According to HSE06@PBE, cubic CsPbBr3 (+0.75% biaxial strain in the (001) plane) has a calculated lowest direct bandgap of 1.931 eV. At the revPBE+D3 level, ordered Ga0.5Al0.5N [Cm, monoclinic] (remark: doubtful: it includes the strain energy of another functional's geometry) shows an enthalpy of formation of -1.1 eV per atom.